tantalum molybdenum carbide TaMoC2 [P-6m2], applied [0001]–[11-20] shear of +2.25% by r²SCAN -> avg. NN distance r_NN 2.197 Å, shortest Ta–neighbor distance in the first coordination shell 2.242 Å, maximum first-shell bond length around tantalum 2.298 Å
Ge3SSe3Te2 [P3m1] by rev-vdW-DF2 -> volume per atom 23.8 Å3/atom